DFT results

At the r²SCAN+rVV10 level, the Mössbauer signal from 121Sb nuclei in Sb₄S₃ [R3̄m] shows a site-averaged isomer shift δ_IS (rel. to InSb) of -5.30 mm/s.